Compound	Case	Functional	Mean in-plane displacement of the closest N atoms away from the guest (opening widening) [angstrom]
single neon atom on an unsupported h-BN monolayer missing one boron atom	translocation transition state	r2SCAN+rVV10	0.25